Task: estimate the r²SCAN result for V5WSi2 (P-4).
Answer: formation enthalpy -0.4 eV/atom

Q: What does isotropic Eliashberg theory in PBEsol give for AlAg3BaSi (P-6m2, no. 187)?
A: The isotropic Eliashberg T_c is 3.8 K.